Calculated properties

Within r2SCAN, Te substituting for Si at an undissociated screw dislocation in cubic elemental silicon (Fd-3m, cubic) (Burgers vector 1/2⟨110⟩, line along ⟨110⟩, core structure: glide set, reconstructed with a double period, one defect per 15.4 Å of line) is found to have a dNN(Te), bulk, q = +2 of 2.63 angstrom and a net charge on the tellurium atom from Löwdin population analysis, for the bulk defect with total charge +2 of 0.43 e.